DFT results

compound & space group & method & theoretical minimum direct energy gap [eV] \\
\hline
BeCN2 & Pca2_1, no. 29 & DFT-HSE06 & 3.05 \\
HgLu2SiO6 & P2_1/c, no. 14 & r2SCAN+rVV10 & 3.47 \\